Calculated properties

Calculations on C40 CrSi2 in P6222, #180 ([0001] axis strained uniaxially by -3.6%) with hybrid DFT (HSE06) yield a calculated energy gap of 1.19 eV. In the lab, unstrained CrSi2 (C40, P6222) shows a band gap of 0.35 eV (thermal gap, resistivity and Hall effect).